Computed values

1. Mo (molybdenum), (111)-oriented surface, film thickness 4.5 Å: DFT (LDA) (remark: doubtful: it includes the strain energy of another functional's geometry) surface formation energy 3.43 J m⁻²; vs lab value: Mo (bcc, Im-3m): mean surface energy = 2.2 J/m²